Calculated properties

α-arsenic telluride, carbon substitutional on arsenic (CAs), 4i lattice site, nearest-neighbour shell of 3 Te atoms, mean separation 2.67 Å; HSE (remark: a lower state may be missing; spin-orbit coupling matters here, and is left out; this method missed its lab check); donor level (+/0) below E_c: 0.27 eV
In_4 on F-terminated TiN(111), F filling every site of the next N layer, lowest-energy isomer identified, without surface reaction; RPBE (remark: the same calculation in r2SCAN+rVV10 missed its lab check; an idealized termination); per-atom dissociation energy of the supported cluster into isolated adatoms: 0.38 eV; E_b/n relative to isolated gas-phase atoms (positive = bound): 1.12 eV; energy to split into supported clusters of 2 and 2 atoms: 1.35 eV
amorphous Ga-Zn oxide (Ga:Zn = 1:1), Ga atom (bonded to 4 O at 1.84 to 1.92 Å), defect-free, quenched sample 4; LAK on r2SCAN geometries (remark: such values missed their lab check; a learned potential made the glass); ⁷¹Ga quadrupolar coupling constant C_Q: 15.0 MHz
reaction CoCp2(g) + 20 N2O(g) → Co(s) + 10 CO2(g) + 5 H2(g) + 20 N2(g); rev-vdW-DF2 (remark: this method missed its lab check, putting depositions too far uphill); reaction energy (electronic): -46.58 eV; reaction free energy ΔG(T = 200 °C, p_i = 1 bar for each gas): -57.59 eV; reaction free energy ΔG(T = 300 °C, p_i = 1 bar for each gas): -59.54 eV; reaction free energy ΔG(T = 400 °C, p_i = 1 bar for each gas): -61.54 eV
H-covered 3C-SiC(001)-2×1, neutral O atom on C's site, 1.52 nm² cell; HSE06-D3(BJ)//r2SCAN+rVV10 (remark: r2SCAN+rVV10 missed its lab check; includes a rearrangement of the surface); segregation energy from layer 8 to layer 2, negative if favorable: -0.85 eV; segregation energy from the eighth atomic layer to the fourth atomic layer (between the dimer rows) (negative if favourable): 0.13 eV; segregation energy from the eighth atomic layer to the fourth atomic layer (under a dimer row) (negative if favourable): 0.25 eV; segregation energy from the eighth atomic layer to the sixth atomic layer (negative if favourable): 0.01 eV
In-Ga-Zn oxide (amorphous, 2:1:3 metal atomic ratio), O atom (bonded to 1 In, 1 Ga and 1 Zn at 1.80 to 2.09 Å), quenched sample no. 5, free of defects; r2SCAN with semicore states (remark: such values missed their lab check; a learned potential made the glass); ¹⁷O C_Q: 5.00 MHz
low quartz (silica), pair made of the hydrogen interstitial and an aluminum substitutional on silicon (H_i–Al_Si), minimum-energy configuration at every charge state; HSE (remark: not checked against measurements); V_rel (q = 0): 12.4 Å³; rate of change of formation energy with (001) in-plane biaxial tensile strain at charge 0: -52 meV/%; strain derivative of the defect formation energy for uniaxial stress along [100] (tensile strain positive), charge state 0, minimum over defect orientations: -40 meV/%; rate of change of the formation energy with uniaxial-stress tensile strain along [100], q = 0, highest value over orientations: -10 meV/%
ferroelectric orthorhombic hafnium oxide, pair made of a tantalum substitutional on hafnium and a nitrogen substitutional on oxygen (TaHf–NO), charge +1, spin 1/2, on the O site with 3 Hf at a mean 2.10 Å, about C1 symmetry, nucleus: Ta with 1 N at 2.00 Å and 6 O at 2.02 to 2.15 Å, part of the defect, 2.0 Å from the atom with the most spin; HSE (remark: transition-metal guests' couplings missed their lab check; the PAW potential made test molecules' isotropic parts too large; the electron may be partly the host's own; the isotropic part lacks core polarization; in a test radical the isotropic part was over 25% off the all-electron value); smallest-magnitude principal value of the ¹⁸¹Ta hyperfine coupling tensor: -76.1 MHz; ¹⁸¹Ta principal hyperfine constant of second-largest magnitude: -82.1 MHz; tantalum-181 principal hyperfine parameter of greatest magnitude: -84.3 MHz
single adatom of Ti at a step of type A (square microfacet) on Mg(0001); transition-state theory on r2SCAN+rVV10 (remark: this method missed its lab check on barriers; the search for paths was incomplete; the adatom is metastable, as it's lower once it enters or rearranges the surface; a saddle lies slightly off the traced path); single-path rate of adatom descent at the step via the hopping mechanism at 25 °C: 1800 s⁻¹; single-path rate of adatom descent at the step via the hopping mechanism at 100 °C: 130000 s⁻¹; single-path rate of adatom descent at the step via the hopping mechanism at 250 °C: 1.6e+07 s⁻¹; single-path rate of adatom descent at the step via the hopping mechanism at 400 °C: 2.4e+08 s⁻¹
InGaZnO4 quenched into the amorphous state at 3 K ps⁻¹, metal with a share of the trapped electrons at an O vacancy holding one H (charge -1; with two electrons trapped on metals); r2SCAN ΔSCF (remark: not checked against measurements; a learned potential made the glass; without the cell's charged background, about 0.2 eV higher per unit of positive charge; some sites may ionize in a larger cell; some sites include a lasting rearrangement of the glass; most sites are probably less stable than at charge +1); mean In 3d core-level binding-energy shift over the 6 sites bonded to 3 O (relative to the In mean in the defect-free film): -0.28 eV; mean In 3d core-level binding-energy shift over the 6 sites bonded to 4 O (relative to the In mean in the defect-free film): -0.42 eV; mean In 3d core-level binding-energy shift over the 6 sites bonded to 5 O (relative to the In mean in the defect-free film): -0.41 eV
reaction AlH(CH3)2* → AlH(CH3)* + CH3* on Al-terminated RuAl(100) precovered with 2.5 (EtCp) per nm², surface cell area 1.61 nm²; optB88-vdW//rev-vdW-DF2 (remark: the same calculation in rev-vdW-DF2 missed its lab check on clean surfaces' barriers; the barrier may be too high, as the path starts above the reactants' lowest state; the layer rearranges into a higher form than its reference, and a lower one may exist; the search may have missed a lower arrangement of the layer; the barrier may be too low, as DFT didn't follow the whole path); transition-state energy referenced to the vapour-phase reactant: 0.24 eV
uncovered (110) face of tantalum, surface Ta atom (bonded to 2 H and 10 Ta, and to Si of the adsorbate; 0.1 Å above the adsorbate-free surface's top heavy atom) beside the adsorbed product of the step SiH3* → SiH2* + H* (earlier: SiH4 dissociates at its bond to H), at a coverage of 0.81/nm²; PBEsol ΔSCF on r2SCAN+rVV10 geometries (remark: its lab check passed, but had no case like this; the product may have lower forms); Ta 4f7/2 core-level binding energy relative to E_F (calibrated against one experimental peak): 22.30 eV; Ta 4f7/2 binding energy shift relative to the substrate peak: 0.73 eV
silver interstitial in amorphous In2O3, +1 charge state, average over supercells; r²SCAN (remark: a learned potential made the glass); Bader net charge q_B of Ag at the initial site of the migration path: 0.56 e; total magnetisation at the starting point of the migration path: 0.0 μ_B; nearest-neighbour distance of Ag in the initial state of migration: 2.24 Å; E_strain of the glass (initial state of migration): 0.76 eV
RP-structured Sr5Sn4O13, zero stress, Cmc2_1, axes of the ideal Ruddlesden-Popper cell with a ≤ b, single-domain, 0 K, clamped strain; DFT-LDA (remark: not checked against measurements); differential permittivity along b averaged over fields from −1 to +1 MV/cm: 16.2; induced polarization ΔP_b at 1 MV/cm (E ∥ b, polarity with the weaker response): 1.34 μC cm⁻²; energy stored per unit volume in a 1 MV/cm field along the stiffer of the ±b directions: 0.67 J/cm³; ΔP_b from 0 to 1 MV/cm (E ∥ b, softer sense): 1.35 μC cm⁻²; b-axis energy storage density (ESD) at 1 MV/cm in the softer sense: 0.67 J/cm³
diamond cubic silicon (Fd-3m), pair made of selenium at a substitutional site and gold at a substitutional site (SeSi–AuSi), charge 0, spin 1/2, about Cs symmetry, nucleus: Se with 3 Si at 2.42 Å and 1 Au at 2.76 Å, part of the defect, 2.76 Å from the atom with the most spin; PBEsol on HSE06 geometries (remark: not a gapped ground state in this method; sensitive to the k-mesh; rough, as it's sensitive to the k-mesh; the isotropic part lacks core polarization; in a test radical the isotropic part was over 25% off the all-electron value); A_iso(⁷⁷Se): 73.3 MHz; axial part b of the ⁷⁷Se hyperfine interaction (A∥ = a_iso + 2b): 2.18 MHz
C (Fd-3m), vanadium (V, which isn't a vacancy) on C's site, net spin 0 μB at charge +1 and 1 μB at charge 0; HISS (remark: such values missed their lab check); emission FWHM at 0 K for electron capture in charge state +1: 0.20 eV